Computed values

We ran SCAN on TaNbN (tantalum niobium nitride) in P31m and found that its calculated electronic band gap is 0.00 eV.

We ran PBE on BaMg₂P₂ (barium magnesium phosphide) in P3̄m1 (+2.4% (101̄0) biaxial strain, out-of-plane dimension fixed) and found that its calculated electronic band gap is 1.05 eV.

When InAgAsCl in I2₁2₁2₁ (-1.5% (001) biaxial strain, out-of-plane dimension fixed) is calculated with LDA (remark: doubtful: the gap is so narrow that the bands may be crossed or inverted), the calculated electronic band gap is 0.03 eV.

We ran GW (G₀W₀@PBE) on cesium iodide in Fm3̄m (+3% (111) biaxial strain, out-of-plane dimension fixed) and found that its calculated electronic band gap is 5.88 eV. Experiment gives unstrained CsI (Pm-3m) a band gap of 6.2 eV.

We ran rev-vdW-DF2 on ZrPtSe₄ (zirconium platinum selenide) in P2/m (uniaxial [100] strain of +3%, laterally clamped) and found that its calculated electronic band gap is 0.00 eV.

We ran HSE06 on ScSbSeTe2 in P21/m (-3% biaxial strain in the (001) plane) and found that its calculated electronic band gap is 1.31 eV.

We ran PBEsol on Ba₈Sb₄OH₂ in I4/mmm and found that its calculated electronic band gap is 0.50 eV.

We ran PBE on Na3AsSe3 in P213 (on the lattice of Na3SbSe3) and found that its calculated electronic band gap is 2.05 eV.